Simulation summary

At the r²SCAN level, FrAuTl2 in Cmcm shows a ρλ figure of merit along the worst transport axis of 53.4 ×10⁻¹⁶ Ω m².
According to HSE06, Sr7TiN6 in Pbcn has a computed smallest direct band-gap energy Eg,dir of 2.41 eV and a bandgap calculated with spin–orbit coupling (SOC) of 2.41 eV.
According to HSE06, Ag4Ni2F9 in C2/c has a computed energy gap for one spin direction of 3.55 eV.
According to r²SCAN, Ti3Mn2Al in P4/mmm has a magnetic moment per atom of 0.00 μB per atom.
At the r²SCAN level, potassium disulfate in C2/c shows a K 3p PDOS per atom integrated over occupied states of 6.0, a K 3p-band center vs. VBM (occupied states) of -10.63 eV, a S 3p PDOS per atom integrated over occupied states of 1.3, a S 3p-band center vs. VBM (occupied states) of -6.05 eV, an O 2p PDOS per atom integrated over occupied states of 4.9 and an O 2p-band center vs. VBM (occupied states) of -2.64 eV.
According to r²SCAN, Ca10Al3Ti4Ta3Si10O50 in P-1 has a m*_DOS (electrons) of 2.9 m₀, a CB effective density of states at 300 K of 1.2e+20 per cm³, a gap to the next-higher conduction band of 0.02 eV, an effective mass (holes) of 7.6 m₀, an effective hole mass for density of states calculations of 7.7 m₀ and an effective DOS Nv (T = 300 K) of 5.4e+20 per cm³.
According to r²SCAN, Tm3Au3Sb4 in I-43d has a CBM effective mass of 0.29 m₀.
At the r²SCAN level, Ti6IrPt5 in C2/m shows a Ti 3d projected DOS at the Fermi level (states/eV per Ti atom) of 0.82, an Ir 5d projected DOS at the Fermi level (states/eV per Ir atom) of 0.24 and a Pt 5d projected DOS at the Fermi level (states/eV per Pt atom) of 0.18.
According to r²SCAN, Ni5Zn2As in I4/mmm has a Drude plasma frequency of 4.10 eV, a √⟨v_F²⟩ of 3.54 ×10⁵ m/s, a ρ0λ product of 11.4 ×10⁻¹⁶ Ω m², a lowest Drude plasma frequency of 3.95 eV, a largest intraband plasma frequency of 4.38 eV and a ρ0λ along the best axis of 10.7 ×10⁻¹⁶ Ω m².
According to HSE06, RbICl6 in C2/c has a computed smallest direct band-gap energy Eg,dir of 3.03 eV, a bandgap calculated with spin–orbit coupling (SOC) of 2.56 eV and a computed minimum direct band gap with spin-orbit coupling of 2.70 eV.
According to r²SCAN, W2Co in I4/mcm has a DOS at EF of 0.78 per eV per atom.
At the r²SCAN level, La2HfN2Te2 in I4/mmm shows an energy separation between the two highest valence bands of 0.00 eV.
At the r²SCAN level, ZrIrGa2 in Cmcm shows a density of states at the Fermi energy including spin-orbit interaction of 0.38 per eV per atom.
According to r²SCAN, Sr2Ir2ZnGa in Ibam has a CIELAB lightness L* of 80, an a* (CIELAB colour) of -1, a b* value of -2 and a chroma (C*ab) of 3.
At the r2SCAN+rVV10 shifted to the HSE06 gap level, Li3TeSe3Cl in R3m shows an ordinary refractive index at 589 nm of 2.48 and a refractive index nc at 589 nm of 2.07.
According to r²SCAN, CrSbS2 in R-3m has a maximum integrated spin magnetization within an atomic sphere of 2.71 μB.
According to r²SCAN, LaMgPt2Si2 in P-3m1 has a modulus of the magnesium nuclear quadrupole coupling e²Qq/h of 3.36 MHz, a max. NQR freq. (Mg) of 1.01 MHz, a main component Vzz of the EFG tensor at Si of 3.29 ×10²¹ V/m² and a (Vxx − Vyy)/Vzz at the Si site of 0.00.
At the r²SCAN level, YScNi2Zn in Imm2 shows an unscreened free-carrier plasma energy ħω_p of 3.96 eV, a minimum unscreened plasma energy over polarizations of 2.69 eV, a lowest plasmon energy ħω_pl of 13.46 eV, a plasmonic quality factor −ε1/ε2 at 633 nm of 0.10, a solar absorptance αs (opaque) of 41 % and a luminous transmittance T_lum for a 10 nm thin film of 26 %.
At the r²SCAN level, Y2Ni4IrGa3 in P-4m2 shows a total spin magnetic moment with spin-orbit coupling of 0.41 μB per formula unit.
According to r2SCAN shifted to the HSE06 gap, Ba2Mg7F18 in P-1 has a photon energy hν at the 1 per micron onset of direct absorption of 9.70 eV, a computed absorption threshold measured from the band-gap energy of 0.07 eV, a photon energy hν at the 10 per micron onset of direct absorption of 10.31 eV, an optical absorption coefficient for vertical transitions at a wavelength of 589 nm of 0.00 per μm and an ideal solar cell efficiency η (thickness L = 0.5 μm, direct absorption) of 0.0 %.
At the r2SCAN+U level, K3Zn2MnF9 in P4/mmm shows an energy offset ΔE to the next same-spin valence band of 0.23 eV.
At the HSE06 level, Cs2KScAt6 in Fm-3m shows a computed smallest direct band-gap energy Eg,dir of 3.11 eV, a bandgap calculated with spin–orbit coupling (SOC) of 2.56 eV and a computed minimum direct band gap with spin-orbit coupling of 2.57 eV.
At the r²SCAN level, Ba2Au3Ga6 in P-62m shows an average net Bader charge per Ba atom of 1.29 e, an average net Bader charge per Au atom of -1.12 e and an average net Bader charge per Ga atom of 0.13 e.
At the r²SCAN level, Li2CaTa2O7 in I4/mmm shows an ab-plane hole mass of 2.3 m₀ and a hole mass parallel to the c-axis of 5.5 m₀.